Computed values

bare W(110) versus amorphous Si3N4 with surface densities of 4.3 nm⁻² NH2 and 4.3 nm⁻² NH, initial uptake of MoCl5 after the inhibitor acetic acid (100 Pa; a layer with a one-molecule gap in each cell wherever it stays), gas-phase precursor at a pressure of 10 Pa; transition-state theory on rev-vdW-DF2//r2SCAN+rVV10 (no better than guessing on published processes) (remark: this method missed its lab check on sticking probabilities; first steps on ideal surfaces, not a film's selectivity; one patch of a glass that a learned potential made; the limits are for a further step that takes 1 s or no time; the slab has a lower form; this approach missed its lab check on selectivity; uptake on Si3N4 is rough; uptake on W(110) is rough); lower limit of log10 of the uptake rate on W(110) over that on Si3N4 (250 °C) -5.5; lower limit of log10 of the uptake rate on W(110) over that on Si3N4 (400 °C) -7.0; upper limit of log10 of the uptake rate on W(110) over that on Si3N4 (250 °C) 0.7; upper limit of log10 of the uptake rate on W(110) over that on Si3N4 (400 °C) -2.5